DFT results

[LAK on r2SCAN geometries] 4H-SiC:Mg (P63mc, [Mg] = 1.3×10²¹ cm⁻³, 2.78% of C sites), periodic array of neutral dopants, site beside 4 Si (quasi-cubic), at the undoped r2SCAN lattice, site symmetry 1, no spin-orbit coupling (remark: not checked against measurements; another form is close in energy, and other methods may prefer it; one dopant per cell can't show mixed charge states): free-carrier-to-dopant ratio n_free/N_dop (carriers in host bands) = 0.00
[TASK on r2SCAN geometries] GaAlAs2 (P-4m2) with C on 12.5% of the Al sites (1.4×10²¹ cm⁻³), ordered alloy, periodic array of neutral dopants, at the undoped r2SCAN lattice, no spin-orbit coupling (remark: not checked against measurements; one dopant per cell can't show mixed charge states): free-carrier-to-dopant ratio n_free/N_dop (carriers in host bands) = 0.00
[LAK on r2SCAN geometries] C2/m β-Ga2O3 with 4.17% Lu-for-Ga substitution (1.6×10²¹ dopants per cm³), periodically repeated neutral dopants, site with 6 O neighbors and point symmetry m, r2SCAN lattice constants of the pristine host, no SOC (remark: not checked against measurements): free-carrier-to-dopant ratio n_free/N_dop (carriers in host bands) = 0.00
[r²SCAN] Tl-doped GaAs (F-43m, 6.25% of Ga sites substituted, 1.4×10²¹ cm⁻³), periodically doped with neutral impurities, r2SCAN cell parameters from before doping, excluding SOC (remark: not checked against measurements): free-carrier-to-dopant ratio n_free/N_dop (carriers in host bands) = 0.00
[LAK on r2SCAN geometries] Sb-substituted InAs (F-43m, 3.12% Sb occupancy on the As site, 5.6×10²⁰ cm⁻³), periodic doping, neutral charge state, lattice vectors held at pristine r2SCAN+rVV10 values, SOC off (remark: not checked against measurements): free-carrier-to-dopant ratio n_free/N_dop (carriers in host bands) = 0.00
[LAK on r2SCAN geometries] InAs (F-43m) with N on 3.12% of the As sites (5.6×10²⁰ cm⁻³), periodic array of neutral dopants, at the undoped r2SCAN+rVV10 lattice, no spin-orbit coupling (remark: not checked against measurements): free-carrier-to-dopant ratio n_free/N_dop (carriers in host bands) = 0.00
[HSE06 on r2SCAN+rVV10 geometries] 2H-MoS2 (space group P63/mmc) with Hf replacing 4.17% of the Mo atoms (7.7×10²⁰ cm⁻³), bulk layered compound, periodic impurities in the neutral charge state, lattice vectors from r2SCAN+rVV10 before doping, SOC off (remark: not checked against measurements; one dopant per cell can't show mixed charge states): free-carrier-to-dopant ratio n_free/N_dop (carriers in host bands) = 0.00
[LAK on r2SCAN geometries] Nb-doped rutile GeO2 (P42/mnm) with 4.17% of the Ge sites substituted (1.5×10²¹ cm⁻³), periodically doped with neutral impurities, r2SCAN cell parameters from before doping, excluding SOC (remark: not checked against measurements; one dopant per cell can't show mixed charge states): free-carrier-to-dopant ratio n_free/N_dop (carriers in host bands) = 0.00
[r²SCAN] anatase TiO2 (I41/amd) with Ce on 3.12% of the Ti sites (9.1×10²⁰ cm⁻³), periodic array of neutral dopants, at the undoped r2SCAN lattice, no spin-orbit coupling (remark: not checked against measurements): free-carrier-to-dopant ratio n_free/N_dop (carriers in host bands) = 0.00
[LAK on r2SCAN geometries] ZnO (space group P63mc) with 1.39% S occupancy of the O sites (5.9×10²⁰ S atoms per cm³), periodically doped with neutral impurities, r2SCAN cell parameters from before doping, excluding SOC (remark: not checked against measurements): free-carrier-to-dopant ratio n_free/N_dop (carriers in host bands) = 0.00
[LAK on r2SCAN geometries] SnO2 (P42/mnm) heavily doped with V to 1.1×10²¹ cm⁻³ (4.17% substitution of Sn), periodically doped with neutral impurities, r2SCAN cell parameters from before doping, excluding SOC (remark: not checked against measurements; one dopant per cell can't show mixed charge states): free-carrier-to-dopant ratio n_free/N_dop (carriers in host bands) = 0.00